Ca2Os2Ge2C (C2/m, No. 12), in the Ca2Fe2Ge2C lattice by HSE06 -> DOS near E_F (about ±0.2 eV) 0.259 states/eV per atom
YPdAg4 (F-43m), on the lattice of CaPdAg4 by PBEsol -> DOS near E_F (about ±0.2 eV) 0.627 states/eV per atom, polarization-averaged intraband plasma energy 4.627 eV, ⟨ρλ⟩ (orientational average) 12.63 10⁻¹⁶ Ω m²